- P6/mmm YGa2(0001) on R-3m Sb(0001), fit 2: r2SCAN+rVV10 work of separation W_sep 1.79 J m-2, shortest film–substrate distance 3.15 Å, contact potential difference -0.999 eV
- trigonal SrZn2P2(10-11) on top of tetragonal BaTiO3(100): r2SCAN+rVV10 with HSE06 band edges valence band step from BaTiO3 to SrZn2P2 3.09 eV, conduction band step from BaTiO3 to SrZn2P2 1.26 eV